PBEsol gives Sn3MgO4 in No. 25 a hole effective mass (harmonic mean over directions) of 0.605 m0.